The reaction [C2H3O2]* + Hf(NEtMe)4 → NEtMe* + [C2H3O2]Hf(NEtMe)3* (Hf(NEtMe)4 = tetrakis(ethylmethylamido)hafnium) at a full inhibitor layer of acetic acid (bound by AcOH → C2H3O2* + ½ H2; 6.7 per nm²), less one molecule per cell, on clean (111) surface of copper (cell footprint 1.48 nm²) was studied in r²SCAN+rVV10 (remark: an unconfirmed saddle), where its Bader charge on the reacting Cu atom in the transition state equals 0.30 e, its Bader charge on the reacting O atom in the transition state equals -1.29 e, its Bader charge on the reacting Hf atom in the transition state equals 2.49 e and its Bader charge on the reacting N atom in the transition state equals -1.17 e.